Calculated properties

Task: estimate the DFT (r2SCAN) result for Ca₂ScS₃ (space group P3̄m1, no. 164) (remark: metallic, and in good metals electrons carry most of the heat).
Answer: Pugh ratio (K/G) 1.42, longitudinal acoustic velocity 7.02 km s⁻¹, sound velocity vT (shear mode) 4.23 km s⁻¹, average acoustic velocity 4.68 km s⁻¹, Debye temperature 505 K and glass limit of κ_lat 1.1 W/m·K